Computed values

lanthanum fluoride selenide (P-6m2) | PET-OMAD-S (machine-learned potential) | wavenumber of the lowest-lying optical phonon at the Brillouin zone centre (negative if imaginary): 111.5 cm⁻¹
ScHfCu2 (I4/mmm) | DFT (LDA) | DOS near E_F (about ±0.2 eV): 1.225 states/eV per atom | Fermi-surface average of v_F: 2.555 10⁵ m/s